Calculated properties

DFT (PBEsol) run on trigonal GaAl3B2N6 (No. 156), at 2.5 GPa (remark: doubtful) finished: m_e* = 0.70 m0